r²SCAN+rVV10 run on monoclinic GeSeS (space group #14) finished: minimum energy separation to the next conduction band for states near the CBM = 0.00 eV, electron effective mass in the lightest direction = 0.56 m_e, effective electron mass m_n* in the direction of largest mass = 1.02 m_e, magnitude of the exchange splitting of the conduction band edge = 0.00 eV, interband spacing to the next-higher band at the electron band edge = 0.15 eV, smallest energy separation to the next band among states near the valence band maximum = 0.00 eV
DFT (r2SCAN) run on orthorhombic Sb(TeO3)Cl (space group #62), element: Te finished: average Te 3d5/2 screening shift = 2.09 eV
HSE06, as a correction to r²SCAN+rVV10 run on orthorhombic Tl2Cu2GeSe4(010) slab (space group #42) (remark: about 1.1 eV more on a face of like energy) finished: E_vac − E_VBM (HSE06) = 4.19 eV, depth of the HSE06 conduction band edge below the vacuum level at the most stable surface = 3.45 eV
r²SCAN+rVV10 run on rhombohedral ZnAlAsSe (space group #160) finished: volume = 22.5 Å^3/atom